wurtzite GaN (P6_3mc), nitrogen vacancy adjacent to a substitutional beryllium impurity at the gallium site; r2SCAN meta-GGA; lowest calculated energy vs. the NN pair (charge +2, separation 3.23 Å): 1.07 eV; lowest calculated energy vs. the NN pair (charge +2, separation 3.73 Å): 1.13 eV; lowest calculated energy vs. the NN pair (charge +2, separation 3.74 Å): 1.19 eV; lowest calculated energy vs. the NN pair (charge +2, separation 4.54 Å): 1.15 eV